sinoite (Si2N2O), Si-site B adjacent to Si-site P (BSi–PSi), charge +1, spin 1/2, about C1 symmetry, nucleus: Si with 1 O at 1.60 Å and 3 N at 1.70 to 1.81 Å, 1.81 Å from the atom with the most spin by DD-PBE0 on HSE06 geometries (remark: not fully relaxed) -> Voronoi atomic spin population ρ -0.003 electrons